Simulation summary

[PBEsol on rescaled r²SCAN geometries] Nb in Im-3m, free-standing 1.17 nm thick (110) film, 5 atomic layers, with 6.4 O atoms/nm² adsorbed in an ordered layer on the top face (remark: this method missed its lab check on elements' work functions): work function (mean of the top and bottom faces) = 4.70 eV
[RPBE on rescaled r²SCAN geometries] Ag in Fm-3m, free-standing 1.19 nm thick (111) film, 5 atomic layers, with 6.9 O atoms/nm² adsorbed in an ordered layer on the top face (remark: this method missed its lab check on elements' work functions): work function (mean of the top and bottom faces) = 5.29 eV